DFT results

We ran DD-RSH-CAM on cubic K3S4Ta (space group #217) and found that its computed bandgap is 4.64 eV.